Computed values

1. reduced-density amorphous InGaZnO4 (ρ = 4.75 g cm⁻³), O atom (bonded to 2 In and 1 Ga at 1.85 to 2.11 Å), quenched structure 5, no defects: r2SCAN with semicore states (remark: such values missed their lab check; a learned potential made the glass) nuclear quadrupole coupling constant C_Q of ¹⁷O 5.46 MHz